DFT results

According to BEEF-vdW, La substituting for Hf in Hf2TiSe4Te2 in C2/m (1 in 6) has an electronic density of states near the Fermi level (within about 0.4 eV) of 0.311 states/eV per atom.

At the DFT (r2SCAN) level, neutral V_N (site 4 of 4) in rhombohedral Sn₃Ge₂SiN₈ in R3m (56-atom supercell) (remark: doubtful: the moment doesn't fit the electron count, so bands are partly filled on this k-mesh) shows a total spin moment per cell of 0.750 Bohr magnetons and a largest atomic spin magnetic moment of 0.093 Bohr magnetons.

At the DFT (LDA) level, monoclinic Cu₄ZnAl(010) in C2/m (5.2 Å thick layer) (remark: doubtful: it includes the strain energy of another functional's geometry) shows a surface energy σ of 2.17 J/m2.

At the rVV10 level, monoclinic W₂SeTe₃ in Cm shows an electron band mass of 0.50 m_0.

According to hybrid DFT (HSE06), neutral V_Ge (site 1 of 7) in monoclinic Ge₇Si₂C₃ in Cm (36-atom supercell) has an electronic density of states near the Fermi level (within about 0.4 eV) of 0.046 states/eV per atom.

At the DFT-PBEsol level, In_Pd (site 2 of 3) in monoclinic Pd₅AuAl₆ in P2/m (1-in-20 replacement) (remark: doubtful) shows an energy of substitution of 2.78 eV.

According to AM05, cubic Mo₃Cu in Pm3̄n has a cell volume per atom of 14.4 Å3/atom.

At the DFT (r2SCAN) level, monoclinic Sr₃In₄Ge₂ in C2/m shows a minimum distance between any two atoms of 2.798 Å.

At the DFT-PBEsol level, tetragonal CoCu₃Al₄(110) in P4/mmm (10.3 Å thick layer) shows a magnetic moment of 0.01 μ_B/atom.

According to HSEsol, a neutral P vacancy in BiP in P2/m (32-atom cell) has an electronic density of states near the Fermi level (within about 0.4 eV) of 0.194 states/eV per atom.

At the DFT-PBEsol level, tetragonal NbIr₂Cu(100) in I4/mmm (5.9 Å thick layer) shows an electronic density of states near the Fermi level (within about 0.2 eV) of 0.975 states/eV per atom.

According to DFT (LDA), tetragonal RuAl₂(001) in I4/mmm (16.8 Å thick layer) has a WF of 3.18 eV.